Computed values

With PBEsol, we obtain for ordered Ta<sub>0.5</sub>Nb<sub>0.5</sub>Ru<sub>2</sub>Cu in No. 139 a bulk modulus of 264 GPa.